First-principles data

We ran HSE on C on O's site next to C on O's site in alpha-Al2O3 (R-3c) (remark: C_O–C_O(+4) may not be converged; the host may rearrange around C_O–C_O(+4); a level of C_O–C_O may be missing) and found that its binding energy (isolated defects minus complex) for C_O²⁺ + C_O²⁺ -> (C_O-C_O)⁴⁺ is 3.21 eV.
When O on N's site next to a vacancy of N in beta-Si3N4 (P63/m) is calculated with HSE (remark: the host may rearrange around O_N(0)), the binding energy (isolated defects minus complex) for O_N⁰ + V_N⁻ -> (O_N-V_N)⁻ is 1.53 eV.
We ran r²SCAN on N on O's site next to Si on Hf's site in HfSiO4 (I41/amd) and found that its binding energy (isolated defects minus complex) for N_O³⁺ + Si_Hf⁰ -> (N_O-Si_Hf)³⁺ is 3.81 eV, its binding energy (isolated defects minus complex) for N_O⁺ + Si_Hf⁰ -> (N_O-Si_Hf)⁺ is 1.59 eV, its binding energy (isolated defects minus complex) for N_O⁰ + Si_Hf⁰ -> (N_O-Si_Hf)⁰ is 0.79 eV, its binding energy (isolated defects minus complex) for N_O⁻ + Si_Hf⁰ -> (N_O-Si_Hf)⁻ is 0.85 eV, its binding energy (isolated defects minus complex) for N_O⁻ + Si_Hf⁻ -> (N_O-Si_Hf)²⁻ is 0.55 eV and its binding energy (isolated defects minus complex) for N_O⁻ + Si_Hf²⁻ -> (N_O-Si_Hf)³⁻ is -0.20 eV.
When Sr on Zr's site next to Y on Zr's site in monoclinic ZrO2 (P21/c) is calculated with HSE (remark: the host may rearrange around Sr_Zr–Y_Zr(0); the host may rearrange around Sr_Zr(0)), the binding energy (isolated defects minus complex) for neutral pair from neutral constituents is 0.85 eV.
When a F–vacancy defect pair (F_O–V_Si) in quartz (silicon(IV) oxide) (P3221, no. 154) is calculated with r²SCAN (remark: the host may rearrange around v_Si(-2)), the binding energy (isolated defects minus complex) for F_O⁺ + V_Si²⁻ -> (F_O-V_Si)⁻ is 5.13 eV.
We ran PBE0 on a F–La defect pair (F_O–La_Zr) in zircon (ZrSiO4) (remark: F_O–La_Zr(-2) has rearranged away from the named sites; the host may rearrange around F_O–La_Zr(-2); the host may rearrange around F_O(-1)) and found that its binding energy (isolated defects minus complex) for F_O⁻ + La_Zr⁻ -> (F_O-La_Zr)²⁻ is 0.02 eV.
When a Hf–Mg defect pair (Hf_Ga–Mg_Ga) in beta-gallium sesquioxide (C2/m, no. 12) is calculated with r²SCAN, the binding energy (isolated defects minus complex) for Hf_Ga⁺ + Mg_Ga⁰ -> (Hf_Ga-Mg_Ga)⁺ is 0.24 eV and the binding energy (isolated defects minus complex) for Hf_Ga⁺ + Mg_Ga⁻ -> (Hf_Ga-Mg_Ga)⁰ is 0.56 eV.
When an Al–W defect pair (Al_Zr–W_Hf) in hafnium zirconate (HfZrO4) (Pc, no. 7) (atomically ordered alloy) is calculated with HSE, the binding energy (isolated defects minus complex) for Al_Zr⁰ + W_Hf²⁺ -> (Al_Zr-W_Hf)²⁺ is 0.39 eV, the binding energy (isolated defects minus complex) for Al_Zr⁻ + W_Hf²⁺ -> (Al_Zr-W_Hf)⁺ is 0.67 eV, the binding energy (isolated defects minus complex) for Al_Zr⁻ + W_Hf⁺ -> (Al_Zr-W_Hf)⁰ is 0.38 eV, the binding energy (isolated defects minus complex) for Al_Zr⁻ + W_Hf⁰ -> (Al_Zr-W_Hf)⁻ is 0.06 eV, the binding energy (isolated defects minus complex) for Al_Zr⁻ + W_Hf⁻ -> (Al_Zr-W_Hf)²⁻ is 0.12 eV and the binding energy (isolated defects minus complex) for Al_Zr⁻ + W_Hf²⁻ -> (Al_Zr-W_Hf)³⁻ is 0.08 eV.